LAK ΔSCF on r2SCAN geometries run on amorphous In-Ga oxide (In:Ga = 2:1), In atom (neighbours O at 2.14, 2.15, 2.15, 2.32 and 2.55 Å; H at 1.74 Å; nearest metal Ga at 3.24 Å; 1.74 Å from the defect) at interstitial H (charge -1; as H on metal; nearest metals In at 1.7 Å, In at 2.7 Å, In at 2.9 Å, In at 3.3 Å and In at 3.4 Å) (remark: not checked against measurements; a learned potential made the glass; usually not the lowest form at this charge; includes a lasting rearrangement of the glass; without the cell's charged background, about 0.2 eV higher per unit of positive charge) finished: In 3d chemical shift in binding energy, referenced to the average of all In sites in the defect-free film = -0.24 eV